Simulation summary

Crystal & Space group & Case & Theory & Lowest Sb–Te antisite pair formation energy [eV] \\
\hline
Sc$_{4}$SbTe$_{4}$ & C2/m, No. 12 & elements: Sb and Te & r2SCAN+rVV10 & 0.41 \\